Computed values

compound & system & theory & remark & interlayer BE [meV/Å^2] & vertical separation between the closest atomic planes of neighboring layers [Å] \\
\hline
SnS$_2$ monolayer on a polar CuGaP$_2$Se$_6$ monolayer & √3×√3 on 1×1 cells, rotated by 30°, the polar layer strained to fit, the polar layer's dipole away from SnS2, which lies on its side without the Cu & optB86b-vdW & not checked against measurements; sensitive to the choice of valence shells & 20.57 & 3.060 \\